Simulation summary

According to PBEsol on r2SCAN+rVV10 geometries, a (110)-oriented rock-salt SrO/BaO superlattice (2 and 1 cation planes in turn, stress-free, space group Immm, pseudocubic axes a ≤ b) (remark: not checked against measurements) has an a-axis Born effective charge averaged over the O atoms of -2.55 e, a mean Born charge of oxygen in the b direction of -2.55 e and a mean oxygen Born dynamical charge along c of -2.57 e. According to PBEsol on r2SCAN+rVV10 geometries, TiO2 (anatase) with mixed substitutional and interstitial Sc doping (3 in place of Ti and 1 interstitial per 12 f.u.) (lowest-energy config. found, stress σ = 0, s.g. P1, ideal anatase axes a ≤ b) (remark: not checked against measurements) has an a-axis Born effective charge averaged over the O atoms of -2.92 e, a mean Born charge of oxygen in the b direction of -2.77 e and a mean oxygen Born dynamical charge along c of -2.62 e. According to PBEsol on r2SCAN+rVV10 geometries, a TiO2/HfO2 superlattice (rutile phase, (001) stacking) (3 and 1 cation planes in turn, stress-free, space group Imma, the ideal rutile cell's axes a ≤ b) (remark: not checked against measurements) has an a-axis Born effective charge averaged over the O atoms of -2.89 e, a mean Born charge of oxygen in the b direction of -2.89 e and a mean oxygen Born dynamical charge along c of -3.50 e. At the PBEsol on r2SCAN+rVV10 geometries level, perovskite SrTiO3:Y,Al (1 Y_Sr + 1 Al_Ti per 8 f.u.) (stress-free P1 structure, one SQS configuration, axes of the pseudocubic cell with a ≤ b ≤ c) (remark: not checked against measurements) shows an a-axis Born effective charge averaged over the O atoms of -3.05 e, a mean Born charge of oxygen in the b direction of -3.06 e and a mean oxygen Born dynamical charge along c of -2.97 e. At the PBEsol on r2SCAN+rVV10 geometries level, perovskite SrTiO3 ((001) film clamped to the lattice of SrVO3, space group I4cm, pseudocubic axes a ≤ b) (remark: not checked against measurements) shows an a-axis Born effective charge averaged over the O atoms of -3.24 e, a mean Born charge of oxygen in the b direction of -3.24 e and a mean oxygen Born dynamical charge along c of -2.92 e. According to PBEsol on r2SCAN+rVV10 geometries, perovskite SrTiO3:La,Al (1 La_Sr + 1 Al_Ti per 4 f.u.) (lowest arrangement found, (111) film clamped to the lattice of SrRuO3, space group P1, pseudocubic axes a ≤ b ≤ c) (remark: not checked against measurements; for one orientation of the dopants) has an a-axis Born effective charge averaged over the O atoms of -2.90 e, a mean Born charge of oxygen in the b direction of -2.97 e and a mean oxygen Born dynamical charge along c of -2.96 e. According to PBEsol on r2SCAN+rVV10 geometries, rutile-type TiO2 with 2 substitutional Al on the Ti sublattice and 1 vacancy on the O sublattice per 16-formula-unit cell (most energetically favorable configuration examined, (110) film with +2% biaxial misfit strain, symmetry Cm, ideal rutile parent-cell axes a ≤ b) (remark: not checked against measurements; the rutile cell can't hold a distortion that may lower it; for one orientation of the dopants) has an a-axis Born effective charge averaged over the O atoms of -2.70 e, a mean Born charge of oxygen in the b direction of -2.70 e and a mean oxygen Born dynamical charge along c of -3.28 e. According to PBEsol on r2SCAN+rVV10 geometries, anatase TiO2 co-doped with 2 Sc substituting for Ti and 2 interstitial Li per 8 formula units (lowest-energy configuration in the search, zero-stress geometry, symmetry P-1, a ≤ b along the parent anatase axes) (remark: not checked against measurements; functionals give different space groups) has an a-axis Born effective charge averaged over the O atoms of -2.95 e, a mean Born charge of oxygen in the b direction of -2.89 e, a mean oxygen Born dynamical charge along c of -2.61 e, an a-axis Born effective charge averaged over the Li atoms of 0.90 e, a mean Born charge of lithium in the b direction of 0.86 e and a mean lithium Born dynamical charge along c of 0.92 e.